Computed values

With r2SCAN meta-GGA, we obtain for the Hf-Au-Zn compound HfAuZn in P-6m2 a product of resistivity and electron mean free path along the least favourable axis of 17.9 ×10⁻¹⁶ Ω m². Calculations on CrTa2Se6 in C2/m with r2SCAN+rVV10 yield a product of resistivity and electron mean free path along the least favourable axis of 330 ×10⁻¹⁶ Ω m² and a transport spin polarization of -38 %. With r2SCAN meta-GGA, we obtain for the Cu-Au-Bi compound Cu2Au2Bi in P4/mbm a product of resistivity and electron mean free path along the least favourable axis of 12.8 ×10⁻¹⁶ Ω m². With r2SCAN meta-GGA, we obtain for gold gallium germanide (Au7GaGe2) in Cmmm a product of resistivity and electron mean free path along the least favourable axis of 21.5 ×10⁻¹⁶ Ω m². Calculations on BaZnSi in P63/mmc with r2SCAN meta-GGA yield a product of resistivity and electron mean free path along the least favourable axis of 129 ×10⁻¹⁶ Ω m². Calculations on the Sc-Rh-Pt compound ScRh2Pt in P4/mmm with r2SCAN meta-GGA yield a product of resistivity and electron mean free path along the least favourable axis of 7.50 ×10⁻¹⁶ Ω m². Calculations on Sc5CoPd4 in P4/mmm with r2SCAN meta-GGA yield a product of resistivity and electron mean free path along the least favourable axis of 15.1 ×10⁻¹⁶ Ω m² and a transport spin polarization of 21 %. Calculations on chromium arsenide (Cr2As3) in C2/m with r2SCAN meta-GGA yield a product of resistivity and electron mean free path along the least favourable axis of 145 ×10⁻¹⁶ Ω m². Calculations on the Sc-Ag-In-Ga compound Sc4AgInGa2 in R-3m with r2SCAN meta-GGA yield a product of resistivity and electron mean free path along the least favourable axis of 23.2 ×10⁻¹⁶ Ω m². With r2SCAN meta-GGA, we obtain for CaCu5Si2 in Immm a product of resistivity and electron mean free path along the least favourable axis of 12.3 ×10⁻¹⁶ Ω m². With r2SCAN meta-GGA, we obtain for the Ir-Zn compound Ir3Zn5 in Cmmm a product of resistivity and electron mean free path along the least favourable axis of 17.0 ×10⁻¹⁶ Ω m². With r2SCAN meta-GGA, we obtain for the Ba-Pt-Zn-Sn compound BaPt2ZnSn in I-4m2 a product of resistivity and electron mean free path along the least favourable axis of 23.0 ×10⁻¹⁶ Ω m².